First-principles data

| Formula | Space group | Theory | Enthalpy of formation [eV atom⁻¹] |
|---|---|---|---|
| orthorhombic BaCu3O4 | Cmmm | r²SCAN | -1.31 |
| Cr3S4-type FeS4Ti2 | C2/m | r²SCAN | -1.33 |
| triclinic Na2Ni7O14 | P-1 | r2SCAN+U | -0.98 |
| monoclinic Cu2HgSeSnTe3 | Cm | r²SCAN | -0.22 |
| monoclinic CS4Sc5 | C2/m | r²SCAN | -1.92 |
| monoclinic MnSe4Zr2 | C2/m | r²SCAN | -1.40 |
| monoclinic Hf3O8Si | C2 | r²SCAN | -3.57 |
| orthorhombic CrF5Rb2 | Pnma | r2SCAN+rVV10 | -3.20 |